Calculated properties

r2SCAN+rVV10 run on bulk Al0.75Y0.25N in the B4 (wurtzite) phase, ordered alloy with zigzag chains of the rarer cation, stress-free (remark: not checked against measurements) finished: edge a of its 16-atom cell = 6.498 Å, edge b of its 16-atom cell = 6.688 Å, edge c of its 16-atom cell = 5.120 Å